Simulation summary

| Compound | Space group | System | Functional | Remark | Result |
|---|---|---|---|---|---|
| gaseous TeH(NMe2) | - | name: (dimethylamido)hydridotellurium | binary-encounter-Bethe (BEB) theory on Hartree-Fock orbitals with an ωB97M-V threshold | not checked against measurements | electron-impact ionization rate coefficient (Maxwellian electrons, kT = 2 eV) 7.2e-16 m³/s; electron-impact ionization rate coefficient (Maxwellian electrons, kT = 3 eV) 4.4e-15 m³/s; electron-impact ionization rate coefficient (Maxwellian electrons, kT = 5 eV) 2.3e-14 m³/s; electron-impact ionization rate coefficient (Maxwellian electrons, kT = 10 eV) 1e-13 m³/s |
| pseudomorphic Pt on monolayer MoS2 | - | - | rev-vdW-DF2 | the same calculation in r2SCAN+rVV10 missed its lab check on wetting; the program warned about an electronic state | binding energy per atom of the first monolayer against free atoms (positive if bound) 4.09 eV |
| amorphous InGaZnO4 of low density (4.75 g/cm³) | - | O atom (bonded to 1 In, 1 Ga and 1 Zn; 3.06 Å from the defect) at an O vacancy holding one H (charge +1; as H on metal; the missing O was bonded to 2 In and 1 Zn; nearest metals In at 2.1 Å, Zn at 2.5 Å, In at 2.6 Å, Zn at 2.9 Å and Zn at 3.7 Å) | DFT-r2SCAN | not checked against measurements; a learned potential made the glass; without the cell's charged background, about 0.2 eV higher per unit of positive charge; with the core hole its sign may differ | initial-state O 1s binding-energy shift (relative to its element's mean in the defect-free film) 0.42 eV; initial-state O 1s binding-energy shift (relative to the same atom without the defect) 0.03 eV |
| an isolated pair of neutral Y and Tc atoms | - | lowest electronic state found, relative to the separate atoms | scalar-relativistic MP2 | not checked against measurements; far from CCSD(T), as second order isn't enough | interaction energy (1.4 Å apart) 20.52 eV; interaction energy (1.5 Å apart) 9.518 eV; interaction energy (1.6 Å apart) 2.764 eV |
| Ge wet-etch step modeled by Ge-Ge cleavage of the GeH$_2$(GeH$_3$)-GeH$_3$ cluster with F⁻(aq) | - | 3 further explicit waters, etchant at 1 mol/L, direct path with no adduct | ωB97M-V/SMD//B3LYP-D4 | this method missed its lab check; ωB97M-V's barriers for Ge and SiGe are far above those from measured etch rates | Gibbs energy barrier at 25 °C (largest rise from the reactants or any minimum reached first) 159.2 kJ/mol; log10 of the Eyring rate per bond in s⁻¹ (25 °C, 1 mol/L of etchant) -15.1; log10 of the second-order Eyring rate constant per bond in L mol⁻¹ s⁻¹ (25 °C, dilute limit) -15.1 |
| gaseous GeI2 | - | name: diiodogermylene | PBE0-D3(BJ)//ωB97X-D3(BJ) | not checked against measurements | adiabatic ionization energy 8.86 eV; adiabatic electron affinity 1.90 eV |
| amorphous MoO3 with 4.1 OH per nm² (a model of molybdenum's native oxide) | - | HfCl4 adsorbed on a full inhibitor layer of 3-hexyne (bound by hexyne + H* → C6H11*; 2.7 per nm²), 1.46 nm² cell | transition-state theory on HSE06-D3(BJ)//r2SCAN+rVV10 | not checked against measurements; one patch of a glass that a learned potential made; with estimated vibrations | Arrhenius activation energy of molecular desorption (250 °C) 0.94 eV; log10 of the rate constant of molecular desorption in s⁻¹ (150 °C) 6.5; log10 of the rate constant of molecular desorption in s⁻¹ (250 °C) 8.7; log10 of the rate constant of molecular desorption in s⁻¹ (350 °C) 10.2 |
| amorphous In-Ga-Zn-O (In:Ga:Zn = 2:3:1) | - | O atom (neighbours Zn at 1.87 Å (which has 3 O), In at 2.15 Å (5 O), In at 2.20 Å (6 O); 2.97 Å from the defect) at an O vacancy holding one H (charge 0; as H on metal; the missing O was bonded to 2 Ga and 1 Zn; nearest metals Zn at 2.1 Å, In at 2.1 Å, In at 2.5 Å, Ga at 3.2 Å and Ga at 3.6 Å) | LAK on r2SCAN geometries | a learned potential made the glass; this form is never the stable one in HSE06 | net s spin on the atom (in its PAW sphere) 0.011 electrons; net p spin on the atom (in its PAW sphere) 0.099 electrons |
| SiO$_2$(101) (α-cristobalite, single SiOH: 4.9 nm⁻²) | - | Zr atom (in Cl3H2HfO3Zr; bonded to 2 O and 3 Cl) of the adsorbed product of the step Hf-O-H* + ZrCl4 → Hf-O-ZrCl3* + HCl (earlier: HfCl4 binds at O-H and loses Cl as HCl, then H2O replaces the grafted group's Cl with OH, releasing HCl (three times)), coverage 0.61 per nm² | HSE06 ΔSCF on r2SCAN+rVV10 geometries | its lab check passed, but had no case like this; its calibration, in a metal, may not carry over; the product may have lower forms; less sure for a transition metal in a compound | core-level Zr 3d5/2 binding energy (from the vacuum level of the adsorbate-free surface, calibrated to one measured line) 188.22 eV |
| the reaction WO2Cl2* + BH2* → WO2Cl* + BH2Cl* on W(110) | - | - | harmonic transition-state theory on RPBE//rev-vdW-DF2 | a pose with a barely broken bond is lower; an earlier saddle may be higher | log10 of the forward rate constant in s⁻¹ (200 °C, per site at unit coverages) 6.6; log10 of the forward rate constant in s⁻¹ (300 °C, per site at unit coverages) 7.5; log10 of the forward rate constant in s⁻¹ (400 °C, per site at unit coverages) 8.2 |
| reaction Pt(MeCp)(CH3)3* → Pt(CH3)3* + (MeCp)* on Pt(111) | - | - | rev-vdW-DF2 | - | Pt-C distance in the transition state (breaking bond) 3.25 Å; magnitude of the transition state's imaginary frequency (rigid slab) 78 cm-1; net Bader charge on the adsorbate in the transition state 0.46 e; zero-point correction to the forward barrier -0.05 eV |
| LuCuSi | P63/mmc | r2SCAN structure | r2SCAN + SOC | - | mean Fermi velocity 5.16 ×10⁵ m/s |
| O vacancy holding two H in amorphous In-Ga oxide (In:Ga = 1:1) | - | mean over sites | DFT-HSE06 | a learned potential made the glass; not checked against measurements; the RPA puts such levels lower in energy | transition level below conduction band (+2/0) -0.46 eV; transition level below conduction band (+2/0, after any downhill hop at each charge) -0.43 eV |
| diamond cubic Si | Fd-3m | Sb on Si's site next to interstitial C, charge 0, spin 1/2, about Cs symmetry, nucleus: Si with 1 C at 1.80 Å and 3 Si at 2.33 to 2.41 Å, 3.08 Å from the atom with the most spin | DD-PBE0 on HSE06 geometries | the isotropic part lacks core polarization | isotropic ²⁹Si hyperfine coupling a -57.2 MHz; axial ²⁹Si hyperfine coupling b (A∥ = a + 2b) -1.41 MHz |
| bare (110)-oriented molybdenum surface | - | ordered monolayer of the carboxylic acid C13H23F3O2 (R-COOH → RCOO* + ½ H2, R = 12,12,12-trifluorododecyl), 4.09 molecules per nm², 2 per cell | BEEF-vdW on rev-vdW-DF2 geometries | not checked against measurements; a carboxylate has bent over, and binds through its carbon too | reaction energy per molecule (from the uncoated surface and the gas, negative if favourable) -2.54 eV |
| unsupported 8-cation-layer ZrO$_2$ (100) slab cleaved from the tetragonal P42/nmc phase | - | indexed on a 3.6 × 3.6 × 5.2 Å cell, with 3 × (O replaced by NH) on each face per 37 Å² cell | HSE06 on r2SCAN+rVV10 geometries | not checked against measurements; it may have no barrier to the lower form; rough, as the bare film leaves this phase; only metastable | energy change from the bare film (per O replaced by NH, taking up NH3 and giving off H2O, negative if favorable) 1.120 eV |